{"formula": "h-BN", "case": "+3.6% uniaxial strain along [1-100], other dimensions held", "xc": "evGW0@r²SCAN", "theoretical band gap [eV]": 5.88, "experimental value": "unstrained BN (hexagonal, P63/mmc): band gap = 6.4 eV (approximate)"}
{"formula": "Al3N2P", "sg": "Imm2", "case": "-1.6% biaxial strain in the (001) plane", "xc": "WC", "theoretical band gap [eV]": 0.00}